{"formula": "monoclinic Na3Tl2Br5", "sg": "No. 12", "xc": "PBEsol", "average high-frequency dielectric constant": 3.784, "polarization-averaged long-wavelength refractive index": 1.945}
{"formula": "CaF2-type PtGa2", "case": "+2% [001] uniaxial strain, lateral dimensions fixed", "xc": "PBEsol", "in-plane ρ_0 × λ (⊥ c) [10⁻¹⁶ Ω m²]": 8.348, "bulk resistivity × MFP, c direction [10⁻¹⁶ Ω m²]": 7.776, "strain-induced change in total energy [meV per atom]": 3.205, "uniaxial stress (+ tensile, − compressive) [GPa]": 2.884}
{"formula": "cubic HfIrPdIn", "sg": "No. 216", "xc": "HSE06", "second-order elastic constant C44 [GPa]": 85.58, "ν_VRH": 0.403}
{"formula": "rhombohedral FeRh2In", "sg": "No. 166", "case": "ε_biax = +2% in the (0001) plane", "xc": "PBEsol+DMFT", "remark": "not the ground state", "largest lasting magnetic moment of any d shell in the paramagnetic regime [Bohr magnetons]": 3.059, "largest instantaneous d-electron local moment [Bohr magnetons]": 3.168}
{"formula": "orthorhombic ZrPt2", "sg": "No. 71", "xc": "HSEsol", "atomic volume [Å³/atom]": 17}
{"formula": "tetragonal Pt4Ni", "sg": "No. 87", "xc": "MACE-MPA-0 (machine-learned potential)", "atomic volume [Å³/atom]": 15}
{"formula": "RuCu8", "sg": "I4/mmm", "case": "at 6 GPa", "xc": "N12", "density of states within about 0.2 eV of the Fermi energy [states/eV per atom]": 0.631}
{"formula": "hexagonal Ga3AsSb2", "sg": "No. 186", "xc": "r2SCAN", "atomic volume [Å³/atom]": 27}
{"formula": "rhombohedral HgMg2S2Se", "sg": "No. 160", "xc": "PBEsol", "remark": "doubtful", "average high-frequency dielectric constant": 6.401, "polarization-averaged long-wavelength refractive index": 2.530}
{"formula": "tetragonal CaPd2PSb", "sg": "No. 107", "xc": "HSE06", "calculated bandgap [eV]": 0.0}
{"formula": "RbBaSrO6I", "sg": "R3", "xc": "r2SCAN", "lowest optical-branch frequency at the BZ center (negative for an imaginary mode) [cm⁻¹]": 30.78, "average high-frequency dielectric constant": 2.985, "polarization-averaged long-wavelength refractive index": 1.728, "birefringence Δn (n_e − n_o)": -0.059}
{"formula": "WMoIrAl", "sg": "F-43m", "xc": "HSE06", "ΔE_f [eV/atom]": -0.4}
{"formula": "VNi2Si2", "sg": "P4/mbm", "xc": "PBEsol", "ΔE_f [eV/atom]": -0.5}
{"formula": "orthorhombic ordered Mo0.5W0.5Si2", "sg": "No. 65", "xc": "vdW-DF3-opt1", "atomic volume [Å³/atom]": 14}
{"formula": "tetragonal PbCu2O2", "sg": "No. 141", "xc": "r2SCAN", "remark": "doubtful", "harmonic average of the effective mass of holes over crystal directions [m₀]": 0.996}
{"formula": "tetragonal ordered Sn0.1Ge0.9", "sg": "No. 119", "xc": "MACE-MPA-0 (machine-learned potential)", "G_Hill [GPa]": 34.11, "Hill-averaged Young's modulus [GPa]": 87.49, "second-order elastic constant C11 [GPa]": 119.6, "second-order elastic constant C12 [GPa]": 31.53, "second-order elastic constant C13 [GPa]": 50.99, "second-order elastic constant C33 [GPa]": 96.88}